Simulation summary

formula & system & functional & shortest Sn-Sn distance within the cluster [Å] & shortest distance to a surface H atom [Å] & net Bader charge on the cluster [e] & net Hirshfeld spin moment on the cluster [μB] & adhesion energy against the free cluster frozen in this shape (positive if bound) [eV] \\
\hline
4-atom Sn cluster on Si(100)-(2×1):H with one H on each dimer atom & most stable flat-lying geometry & r²SCAN+rVV10 & 2.82 & 2.45 & 0.07 & 0.0 & 0.52 \\